Formula; Symmetry; System; Theory; Remark; Result
Zn8S6TeSe; Pm; -; PBEsol; -; conduction-band effective mass 0.15 m₀
ZrTaW2C4; C2/m, no. 12; -; PBEsol; -; DOS within ~0.2 eV of EF 0.243 states/eV per atom
In3Ga3PAs5; R3, no. 146; +1% uniaxial strain along [0001]; r2SCAN0; -; calculated direct band gap 1.357 eV
Tl3GaAlSb5; Imm2; +0.8% biaxial strain in the (010) plane; BLYP; -; calculated band gap 0.0 eV
Ti4Mo3; C2/m; -1.5% biaxial strain in the (100) plane; SevenNet-l3i5 (machine-learned potential); -; "strain energy Es 3.207 meV atom⁻¹; average in-plane stress (tensile positive) -2.238 GPa"
Ag2Mo2O7; P-1, no. 2; +2% biaxial strain in the (100) plane, other dimensions held; PBEsol; doubtful; conduction-band effective mass 2.07 m₀
Mn14CrCo; P4/mmm, no. 123; at 8 GPa; r2SCAN; -; "a-axis length 4.883 Å; c 6.859 Å; D_calc 8.935 g/cm3; average nearest-neighbor distance ⟨dNN⟩ 2.425 Å; shortest Cr nearest-neighbour distance 2.442 Å; longest Cr bond length in the first coordination shell 2.450 Å"
eta-Cu2In; -; -; LAK; -; calculated band gap 0.0 eV
B2NAs; -; two-dimensional structure; HSE06; -; calculated direct band gap 2.159 eV
Ba2CoPtN; P4/mmm, no. 123; on the lattice of Ca2CoPtN; TM; -; "DOS within ~0.2 eV of EF 0.328 states/eV per atom; spin polarisation in the vicinity of the Fermi level -4.29 %"
CuAl2O4 spinel; -; at 6 GPa; r2SCAN; -; "DOS within ~0.4 eV of EF 0.419 states/eV per atom; spin polarisation in the vicinity of the Fermi level -96.58 %; maximum spin magnetic moment on a single atom 0.670 μB"
MoRu3Co2; P-6m2; -; MACE-MPA-0 (machine-learned potential); -; cell volume per atom 13 Å³ per atom